(001)-oriented polar orthorhombic Hf0.5Zr0.5O2 (space group Pca2_1) between short-circuited (110)-oriented tungsten electrodes, 8 cation planes thick, ordered alloy, bcc W strained to fit the film, abrupt single-domain model, polarization counted from cubic fluorite, with Y in place of all the outermost cations and 1/2 O removed for each outermost cation at its top interface, polarized away from the top interface by PBEsol on r2SCAN+rVV10 geometries (remark: not checked against measurements) -> n-type Schottky barrier shift at the top interface with respect to the stoichiometric case 0.91 eV
(001)-oriented polar orthorhombic Hf0.5Zr0.5O2 (space group Pca2_1) between short-circuited (110)-oriented molybdenum electrodes, 8 cation planes thick, ordered alloy, bcc Mo strained to fit the film, abrupt single-domain model, polarization counted from cubic fluorite, with 1/2 O added for each outermost cation at its top interface, polarized toward the top interface by r2SCAN+rVV10 (remark: not checked against measurements) -> n-type Schottky barrier shift at the top interface with respect to the stoichiometric case 0.09 eV
short-circuited Al(111)/wurtzite Al0.67Sc0.33N(0001)/Al(111) capacitor, 8 cation planes thick, ordered alloy with zigzag chains of the rarer cation, fcc Al strained to fit the film, abrupt single-domain model, with 1/3 N removed for each outermost cation at its top interface, polarized away from the top interface by TASK on r2SCAN+rVV10 geometries (remark: not checked against measurements; an electrode reconstructed in the reference capacitor) -> n-type Schottky barrier shift at the top interface with respect to the stoichiometric case -0.18 eV
shorted SrRuO3(001)/BaTiO3(001)/SrRuO3(001) MFM stack (tetragonal P4mm ferroelectric, RuO2 electrode termination), 17 cation planes thick, ending in BaO, cubic perovskite SrRuO3 strained to fit the film, abrupt single-domain model, with Pb in place of all the outermost cations at its top interface, polarized toward the top interface by PBEsol on r2SCAN+rVV10 geometries (remark: not checked against measurements; sensitive to spin; a band edge may be pinned at the Fermi level; sensitive to spin in the reference capacitor) -> n-type Schottky barrier shift at the top interface with respect to the stoichiometric case 0.03 eV